heavily Sb-doped Si3Ge (P-4m2) with 3.12% substitution on the Ge sublattice (3.8×10²⁰ cm⁻³), ordered alloy, periodic array of neutral dopants, at the undoped r2SCAN lattice, no spin-orbit coupling; TASK on r²SCAN geometries (remark: not checked against measurements); E_F relative to the CB edge (undoped host, rigid bands, equal number of added electrons) 0.347 eV; rigid-band density of states at the Fermi level of the undoped host at the same electron concentration 2.8e+21 per eV per cm³
Si (Fd-3m) with Te on 3.12% of the Si sites (1.5×10²¹ cm⁻³), periodic array of neutral dopants, at the undoped r2SCAN lattice, no spin-orbit coupling; r2SCAN (remark: not checked against measurements); E_F relative to the CB edge (undoped host, rigid bands, equal number of added electrons) 0.520 eV; rigid-band density of states at the Fermi level of the undoped host at the same electron concentration 1e+22 per eV per cm³
heavily boron-doped ZnO (P63mc, 6.25% of the zinc replaced, 2.6×10²¹ dopant atoms/cm³), periodic array of neutral dopants, at the undoped r2SCAN lattice, no spin-orbit coupling; LAK on r²SCAN geometries (remark: not checked against measurements); E_F relative to the CB edge (undoped host, rigid bands, equal number of added electrons) 1.737 eV; rigid-band density of states at the Fermi level of the undoped host at the same electron concentration 3.3e+21 per eV per cm³
3C-SiC (F-43m) with N on 3.7% of the C sites (1.8×10²¹ cm⁻³), periodic array of neutral dopants, at the undoped r2SCAN lattice, no spin-orbit coupling; TASK on r²SCAN geometries (remark: not checked against measurements); E_F relative to the CB edge (undoped host, rigid bands, equal number of added electrons) 0.761 eV; rigid-band density of states at the Fermi level of the undoped host at the same electron concentration 4e+21 per eV per cm³
Ge (Fd-3m) with Bi on 1.56% of the Ge sites (6.8×10²⁰ cm⁻³), periodic array of neutral dopants, at the undoped r2SCAN lattice, no spin-orbit coupling, conduction band edge taken at L; TASK on r²SCAN geometries (remark: not checked against measurements; the sampled k-points may miss some valleys); E_F relative to the CB edge 0.406 eV
F-43m InAs host with selenium incorporated at 3.7% of the arsenic lattice positions (6.6×10²⁰ cm⁻³), periodic array of neutral dopants, at the undoped r2SCAN+rVV10 lattice, no spin-orbit coupling; LAK on r²SCAN geometries (remark: not checked against measurements; the sampled k-points may miss some valleys); Fermi level referenced to the CBM in the charged, jellium-compensated undoped cell with as many conduction electrons 1.213 eV
3C-SiC (F-43m) with Sb on 3.7% of the C sites (1.8×10²¹ cm⁻³), periodic array of neutral dopants, at the undoped r2SCAN lattice, no spin-orbit coupling; LAK on r²SCAN geometries (remark: not checked against measurements); E_F relative to the CB edge (undoped host, rigid bands, equal number of added electrons) 0.694 eV; rigid-band density of states at the Fermi level of the undoped host at the same electron concentration 4.4e+21 per eV per cm³
ZnO (P63mc) with In on 2.78% of the Zn sites (1.2×10²¹ cm⁻³), periodic array of neutral dopants, at the undoped r2SCAN lattice, no spin-orbit coupling; HSE06 on r²SCAN geometries (remark: not checked against measurements); Fermi level referenced to the CBM in the charged, jellium-compensated undoped cell with as many conduction electrons 1.214 eV
InGaZnO4:F (R3m, 6.25% substitution on the O site, [F] = 3.1×10²¹ cm⁻³), crystal with Ga and Zn in separate layers, periodic array of neutral dopants, site beside 1 Ga and 3 Zn, at the undoped r2SCAN lattice, site symmetry 3m, no spin-orbit coupling; HSE06 on r²SCAN geometries (remark: not checked against measurements; another form is close in energy, and other methods may prefer it); E_F relative to the CB edge 2.091 eV
SiGe (F-43m) with Bi on 3.7% of the Si sites (8.7×10²⁰ cm⁻³), ordered alloy, periodic array of neutral dopants, at the undoped r2SCAN lattice, no spin-orbit coupling; TASK on r²SCAN geometries (remark: not checked against measurements); Fermi level referenced to the CBM in the charged, jellium-compensated undoped cell with as many conduction electrons 0.263 eV
InGaZnO4 (R3m) with Al on 6.25% of the Zn sites (7.7×10²⁰ cm⁻³), crystal with Ga and Zn in separate layers, periodic array of neutral dopants, at the undoped r2SCAN lattice, no spin-orbit coupling; r2SCAN (remark: not checked against measurements); E_F relative to the CB edge (undoped host, rigid bands, equal number of added electrons) 1.000 eV; rigid-band density of states at the Fermi level of the undoped host at the same electron concentration 1.5e+21 per eV per cm³
R3m-structured InGaZnO4 with 7.7×10²⁰ Ti atoms per cubic centimeter in place of 6.25% of its Zn atoms, crystal with Ga and Zn in separate layers, periodic array of neutral dopants, at the undoped r2SCAN lattice, no spin-orbit coupling; r2SCAN (remark: not checked against measurements; the Fermi level is uncertain); E_F relative to the CB edge 1.374 eV
As-substituted 4H-SiC (P63mc, 2.78% of C atoms replaced, dopant density 1.3×10²¹ cm⁻³), periodic array of neutral dopants, site beside 4 Si (hexagonal), at the undoped r2SCAN lattice, site symmetry 3m, no spin-orbit coupling; r2SCAN (remark: not checked against measurements; another form is close in energy, and other methods may prefer it); E_F relative to the CB edge 0.335 eV
Ge (Fd-3m) with P on 0.781% of the Ge sites (3.4×10²⁰ cm⁻³), periodic array of neutral dopants, at the undoped r2SCAN lattice, no spin-orbit coupling, conduction band edge taken at L; LAK on r²SCAN geometries (remark: not checked against measurements; the Fermi level is uncertain; the sampled k-points may miss some valleys); E_F relative to the CB edge 0.245 eV
heavily silicon-doped ZnO (P63mc, 6.25% of the zinc replaced, 2.6×10²¹ dopant atoms/cm³), periodic array of neutral dopants, at the undoped r2SCAN lattice, no spin-orbit coupling; r2SCAN (remark: not checked against measurements); E_F relative to the CB edge (undoped host, rigid bands, equal number of added electrons) 2.400 eV; rigid-band density of states at the Fermi level of the undoped host at the same electron concentration 5.1e+21 per eV per cm³
Si-doped β-Ga2O3 (C2/m, 4.17% of Ga sites substituted, 1.6×10²¹ cm⁻³), periodic array of neutral dopants, site beside 4 O, at the undoped r2SCAN lattice, site symmetry m, no spin-orbit coupling; HSE06 on r²SCAN geometries (remark: not checked against measurements); Fermi level referenced to the CBM in the charged, jellium-compensated undoped cell with as many conduction electrons 1.434 eV
heavily yttrium-doped ZnO (P63mc, 6.25% of the zinc replaced, 2.6×10²¹ dopant atoms/cm³), periodic array of neutral dopants, at the undoped r2SCAN lattice, no spin-orbit coupling; TASK on r²SCAN geometries (remark: not checked against measurements); Fermi level referenced to the CBM in the charged, jellium-compensated undoped cell with as many conduction electrons 1.741 eV
tetragonal SnO2 (P42/mnm) with 2.08% of the O atoms replaced by Br (1.1×10²¹ cm⁻³), periodic array of neutral dopants, at the undoped r2SCAN lattice, site symmetry m, no spin-orbit coupling; LAK on r²SCAN geometries (remark: not checked against measurements; another form is close in energy, and other methods may prefer it); E_F relative to the CB edge (undoped host, rigid bands, equal number of added electrons) 1.250 eV; rigid-band density of states at the Fermi level of the undoped host at the same electron concentration 1.8e+21 per eV per cm³
hexagonal ZnO (P63mc) in which Ga substitutes for 1.39% of the Zn (dopant concentration 5.9×10²⁰ cm⁻³), periodic array of neutral dopants, at the undoped r2SCAN lattice, no spin-orbit coupling; TASK on r²SCAN geometries (remark: not checked against measurements); E_F relative to the CB edge (undoped host, rigid bands, equal number of added electrons) 0.789 eV; rigid-band density of states at the Fermi level of the undoped host at the same electron concentration 1.4e+21 per eV per cm³
R3m-structured InGaZnO4 with 4.9×10²⁰ Hf atoms per cubic centimeter in place of 4% of its Ga atoms, crystal with Ga and Zn in separate layers, periodic array of neutral dopants, at the undoped r2SCAN lattice, no spin-orbit coupling; TASK on r²SCAN geometries (remark: not checked against measurements); Fermi level referenced to the CBM in the charged, jellium-compensated undoped cell with as many conduction electrons 0.718 eV
ZnO (P63mc) with In on 2.08% of the Zn sites (8.8×10²⁰ cm⁻³), periodic array of neutral dopants, at the undoped r2SCAN lattice, no spin-orbit coupling; TASK on r²SCAN geometries (remark: not checked against measurements); E_F relative to the CB edge 0.952 eV
F-43m GaAs host with selenium incorporated at 3.12% of the arsenic lattice positions (6.9×10²⁰ cm⁻³), periodic array of neutral dopants, at the undoped r2SCAN lattice, no spin-orbit coupling; LAK on r²SCAN geometries (remark: not checked against measurements; the sampled k-points may miss some valleys); E_F relative to the CB edge 0.617 eV
InP (F-43m) with Se on 6.25% of the P sites (1.2×10²¹ cm⁻³), periodic array of neutral dopants, at the undoped r2SCAN+rVV10 lattice, no spin-orbit coupling; HSE06 on r²SCAN geometries (remark: not checked against measurements); E_F relative to the CB edge (undoped host, rigid bands, equal number of added electrons) 1.088 eV; rigid-band density of states at the Fermi level of the undoped host at the same electron concentration 7.3e+21 per eV per cm³
GaN (P63mc) with Sn on 1.39% of the Ga sites (6.1×10²⁰ cm⁻³), periodic array of neutral dopants, at the undoped r2SCAN lattice, no spin-orbit coupling; TASK on r²SCAN geometries (remark: not checked against measurements); E_F relative to the CB edge (undoped host, rigid bands, equal number of added electrons) 0.943 eV; rigid-band density of states at the Fermi level of the undoped host at the same electron concentration 1.3e+21 per eV per cm³